Simulation summary

Compound; System; Theory; Remark; Segregation energy at the most favourable site relative to the corresponding bulk CuAl2 site, negative if bound [eV]
interstitial H at the (101)[010] symmetric tilt grain boundary in θ-CuAl2; 1.08 solute atoms per nm²; r2SCAN meta-GGA; "not checked against measurements; a lower structure of the clean boundary exists"; -0.14